PdNbS2 (space group P63/mmc) was studied in DFT (r2SCAN), where its S NQCC (absolute value) equals 4.31 MHz and its highest zero-field quadrupole resonance frequency of the S nuclei equals 2.16 MHz.
Ba2Au4Ga3Bi (space group P-4m2) was studied in DFT (r2SCAN), where its Bi NQCC (absolute value) equals 346 MHz and its highest zero-field quadrupole resonance frequency of the Bi nuclei equals 57.7 MHz.
Ba8InGa2 (space group Imm2) was studied in DFT (r2SCAN), where its Ga NQCC (absolute value) equals 13.5 MHz and its highest zero-field quadrupole resonance frequency of the Ga nuclei equals 7.15 MHz.
Within DFT (r2SCAN), ZnPdRuSc (space group Pmmm) is found to have a Ru NQCC (absolute value) of 65.7 MHz, a highest zero-field quadrupole resonance frequency of the Ru nuclei of 17.6 MHz, a main component V_zz of the EFG tensor at Pd of -8.56 ×10²¹ V/m², a quadrupole asymmetry parameter for palladium of 0.63, a Pd NQCC (absolute value) of 137 MHz and a highest zero-field quadrupole resonance frequency of the Pd nuclei of 38.4 MHz.
Within DFT (r2SCAN), GaInPtCa (space group C2/m) is found to have an In NQCC (absolute value) of 145 MHz, a highest zero-field quadrupole resonance frequency of the In nuclei of 23.1 MHz, a main component V_zz of the EFG tensor at Ga of 6.22 ×10²¹ V/m², a quadrupole asymmetry parameter for gallium of 0.33, a Ga NQCC (absolute value) of 25.7 MHz and a highest zero-field quadrupole resonance frequency of the Ga nuclei of 13.1 MHz.
Within DFT (r2SCAN), Ru5MoZr2B2 (space group P4/mbm) is found to have a Mo NQCC (absolute value) of 0.207 MHz, a highest zero-field quadrupole resonance frequency of the Mo nuclei of 0.062 MHz and a main component V_zz of the EFG tensor at B of 0.03 ×10²¹ V/m².
Within DFT (r2SCAN), Ti2Pu2O5S2 (space group I4/mmm) is found to have a S NQCC (absolute value) of 0.775 MHz and a highest zero-field quadrupole resonance frequency of the S nuclei of 0.388 MHz.
Within r2SCAN+rVV10, K3Ce3HfS8 (space group R-3m) is found to have a Hf NQCC (absolute value) of 201 MHz and a highest zero-field quadrupole resonance frequency of the Hf nuclei of 43.0 MHz.